Computed values

| formula | case | method | remark | mean length of the stretching bonds [Å] |
|---|---|---|---|---|
| bare Ru(0001) | band of the C-H stretch of CH3 bonded to three Ru (one mode per cell) at the reacting site after the step AlMe2(OiPr) → AlMe(OiPr)* + Me*, 1.0 nm² cell | rev-vdW-DF2 | the product may have lower forms | 1.125 |